Simulation summary

Crystal & Case & Theory & Remark & Zn 1s binding energy shift in the initial-state approximation, relative to the Zn mean in the pristine film [eV] & Initial-state Zn 1s core-level binding energy shift relative to the same atom in the defect-free structure [eV] \\
\hline
underdense amorphous InGaZnO$_{4}$ of density 4.75 g/cm³ & Zn atom (bonded to 4 O; 3.20 Å from the defect) at an O vacancy holding one H (charge -1; as H on metal; the missing O was bonded to 1 In and 3 Zn; nearest metals Zn at 1.7 Å, In at 2.0 Å, Zn at 2.3 Å, Zn at 3.1 Å and Zn at 3.2 Å) & r²SCAN & not checked against measurements; a learned potential made the glass; it may ionize in a larger cell; metals trap two of the electrons, and in HSE06 such forms are almost never as stable as charge +1; without the cell's charged background, about 0.2 eV higher per unit of positive charge; with the core hole its sign may differ & -0.16 & -0.14 \\